Calculated properties

Q: What does PBE give for ZrHf₃O₈ (P4̄2m) ((001)-plane biaxial strain: +1%)?
A: The energy relative to the unstrained cell is 3.859 meV/atom and the mean in-plane stress, positive in tension is 5.412 GPa.

Q: What does PET-MAD-S 1.6+D3(BJ) (machine-learned potential) give for HfZrTi2S8 (P3m1)?
A: The volume is 20.8 Å³/atom.

Task: estimate the SevenNet-l3i5 (machine-learned potential) result for dyscrasite (Ag₃Sb) (Pmm2) (applied [001]–[010] shear of +3%).
Answer: energy relative to the unstrained cell 0.826 meV/atom and shear stress 0.431 GPa

Q: What does SCAN give for Co₂RuIr (P4/mmm)?
A: The computed band gap is 0.00 eV.

Task: estimate the WC result for ZrWSeTe₃ (P3m1) (-2.25% [11̄00] uniaxial strain).
Answer: density of states within about 0.2 eV of the Fermi level 0.374 states/eV per atom

Task: estimate the PBE0 result for GeSi₉ (I4̄m2) (+1.6% [100] uniaxial strain).
Answer: computed band gap 1.57 eV

Task: estimate the HSE06 result for TiIrBr6 (C2/c).
Answer: computed band gap 2.03 eV

Q: What does RPBE give for Nb₂YLaO₈ (I4̄) (in the LaScNb₂O₈ lattice)?
A: The electron effective mass is 3.40 m_e.

Task: estimate the HSE06@PBE result for NbInO₄ (C2/m).
Answer: computed smallest direct gap 5.832 eV

Task: estimate the PBE result for Ga2AlSb3 (P3m1).
Answer: density 4.886 g/cm³, mean distance to the nearest neighbour 2.692 Å, lattice constant a 4.402 Å, lattice constant c 10.77 Å and mean distance from the Sb site to its 4 nearest neighbours 2.694 Å

Q: What does r2SCAN give for Ruddlesden–Popper Zr₂Ba₃O₇?
A: The formation energy is -3.48 eV/atom.

Q: What does PBE give for BiSbO₄ (Cmmm) (+1.6% [001] uniaxial strain)?
A: The lowest optical phonon at the zone centre (negative if imaginary) is 76.22 cm⁻¹ and the mean electronic relative permittivity is 6.544.